crystal; symmetry; method; result
tetragonal ScTi2Al5; I4/mmm, no. 139; r²SCAN; "small-sphere absorption in water over the 400–700 nm range 14 μm²/μm³; small-sphere absorption in water over the 700–1350 nm range 4.1 μm²/μm³"
monoclinic Rb3Pr2SmSe6; C2/m, no. 12; r2SCAN+rVV10; "b-axis electron effective mass 0.47 m₀; electron m* (∥ a) 0.47 m₀; electron effective mass perpendicular to the ab plane 0.71 m₀"